formula; space group; theory; formation enthalpy [eV per atom]
In2Ga3P5; R3m; r²SCAN; -0.4
Ta3NbCr8; P-4m2; r²SCAN; 0.1
Al2MnS2Se2; P1, No. 1; r²SCAN+rVV10; -1.1
Sc2SbP; P63/mmc, No. 194; rSCAN; -1.4